Simulation summary

| crystal | space group | system | theory | remark | result | experimental value |
|---|---|---|---|---|---|---|
| K2NaZnF6 | - | film with its surfaces parallel to the (110) planes, ~9 Å thick, outermost F replaced by Br | BEEF-vdW | - | density of states within about 0.2 eV of the Fermi level 0.061 states/eV per atom | - |
| GaAlNP | Pmn21, #31 | Ga_P (q = 0), 32-atom supercell, referenced to the pure elements | LDA | doubtful: it includes the strain energy of another functional's geometry | formation energy 2.20 eV | - |
| ScHfRhZn(1 1 0) surface | P4mm, #99 | 4.6 Å thick | HSE06 | doubtful: it includes the strain energy of another functional's geometry | surface energy 1.56 J/m² | - |
| Ti5CuSb2 | C2/c | neutral Sb-on-Cu antisite, 32-atom cell, from the pure elements | r2SCAN | - | formation energy -1.57 eV | - |
| Cd5HgO6(0 1 0) surface | C2/m, #12 | 5.0 Å thick | PET-MAD-S 1.6 (machine-learned potential) | - | surface energy 1.59 J/m² | - |
| CrFe2Ni5 | I4/mmm | - | r2SCAN | doubtful: it relaxed to a cell whose proportions differ from the given one's by over 8% | elastic constant C13 161.0 GPa; elastic constant C33 242.2 GPa; elastic constant C44 127.9 GPa; largest spin moment on one atom 3.204 μB; Poisson's ratio (Hill average) 0.300; longitudinal speed of sound in a polycrystal 5.858 km/s | - |
| Hf5TaC4N2 | P-3m1 | neutral N vacancy, 36-atom cell, from the pure elements | PBEsol | - | formation energy 3.03 eV | - |
| chalcopyrite InGaSb2(1 1 0) surface | - | 8.9 Å thick | HSE06 | - | calculated smallest direct gap 1.442 eV | bulk Ga0.5In0.5Sb (alloy, F-43m): band gap = 0.43 eV |
| NbRu2Fe | P4/mmm | (110) surface, 8.8 Å film | LDA (VWN) | - | magnetic moment 0.90 μB per atom | - |
| SrPt2O6 | P-31m, #162 | - | PBEsol | - | density of states within about 0.4 eV of the Fermi level 0.796 states/eV per atom | - |
| TaRuAu | I4mm, #107 | Ni_Au, 1 in every 9 substituted | optPBE-vdW | - | substitution energy 0.17 eV | - |
| β-MgMoO4 | - | Mn_Mg (site 2 of 2), 1 in every 8 substituted | r2SCAN+rVV10 | - | net spin moment of the cell 5 μB; largest spin moment on one atom 4.221 μB | - |
| Zr2S | Cmcm | - | GFN1-xTB (tight binding) | - | density of states within about 0.4 eV of the Fermi level 2.902 states/eV per atom | - |
| YAlSi2 | P-3m1, #164 | V_Y (q = 0), 32-atom supercell, referenced to the pure elements | HSE06 | doubtful: it includes the strain energy of another functional's geometry | formation energy 3.28 eV | - |
| MgC2 | P42/mnm, #136 | Sn_Mg, 1 in every 8 substituted | HSE06 | - | lattice constant a 4.016 Å; lattice constant c 5.076 Å; mean distance from the doped site to its 2 nearest neighbours 2.493 Å; change in volume per atom 7.357 % | - |
| Zr2Ti2GeSi | P4mm, #99 | Si_Ge (q = 0), 24-atom supercell | optB86b-vdW | - | density of states within about 0.4 eV of the Fermi level 0.850 states/eV per atom | - |
| La3YSc2O9 | Cm | N substituting for O (site 3 of 9), 1 in 27 | DSH | doubtful | calculated widest gap near the Fermi level 3.942 eV | - |
| Co3Cu4(1 0 0) surface | I4mm, #107 | 6.2 Å thick | PET-OMat-S (machine-learned potential) | - | surface energy 2.00 J/m² | - |
| Ga3BNAs3 | P1, #1 | V_As (q = 0) (next to 4 Ga), 32-atom supercell, referenced to the pure elements | PBEsol | - | formation energy 0.72 eV | - |
| Zr6NO | P-31c | neutral Zr vacancy, 32-atom cell, from the pure elements | mBEEF | doubtful: it includes the strain energy of another functional's geometry | formation energy 3.17 eV | - |
| In2Ga2P3As | Pm, #6 | Ge_In (site 1 of 4), 1 in every 8 substituted | r2SCAN | - | substitution energy 1.45 eV | - |
| Cu3Au-type Ni3In | - | Ru_In, 25% Ru doping | HSEsol | - | density of states within about 0.4 eV of the Fermi level 0.248 states/eV per atom; spin polarisation near the Fermi level -7.47 %; net spin moment of the cell 9.803 μB; largest spin moment on one atom 2.087 μB | - |
| ScZr2Fe | P4mm, #99 | - | OFR2 | - | density of states within about 0.4 eV of the Fermi level 0.944 states/eV per atom | - |
| MgSc2Ru4Al | P4/mmm, #123 | Si_Al, 1 in every 4 substituted | AM05 | - | density of states within about 0.4 eV of the Fermi level 0.987 states/eV per atom | - |
| B2 MoW | Pm-3m, #221 | - | HSE06 | - | volume 15.6 Å³ per atom | - |
| CaLaAgTe3 | P21/m | - | r2SCAN | - | elastic Debye temperature 199.0 K | - |
| PtAu15 | P-6m2, #187 | V_Au (q = 0) (site 5 of 5), 32-atom supercell | r2SCAN | - | density of states within about 0.4 eV of the Fermi level 0.312 states/eV per atom | - |
| AuNi5Se8 | F-43m, #216 | V_Ni (q = 0) (4-fold site), 28-atom supercell | TM | - | density of states within about 0.4 eV of the Fermi level 0.609 states/eV per atom | - |
| CoMnS3(0 1 0) surface | P21/m, #11 | 8.2 Å thick | PBEsol | doubtful | magnetic moment 0.19 μB per atom | - |
| Hf2NiCu3Ga2 | P3m1 | - | MACE-MPA-0 (machine-learned potential) | - | elastic constant C44 65.40 GPa; Poisson's ratio (Hill average) 0.300; longitudinal speed of sound in a polycrystal 4.720 km/s; transverse speed of sound in a polycrystal 2.523 km/s; elastic Debye temperature 340.3 K | - |
| CuMnFe4O8 | F-43m | neutral O vacancy (next to 3 Fe and 1 Mn), 28-atom cell | r2SCAN | - | density of states within about 0.4 eV of the Fermi level 0.453 states/eV per atom; spin polarisation near the Fermi level 34.58 %; net spin moment of the cell 47.84 μB; largest spin moment on one atom 4.151 μB | - |
| Ti10Ge3Si3 | Amm2, #38 | V_Si (q = 0) (site 2 of 2), 32-atom supercell | r2SCAN | - | density of states within about 0.4 eV of the Fermi level 0.773 states/eV per atom | - |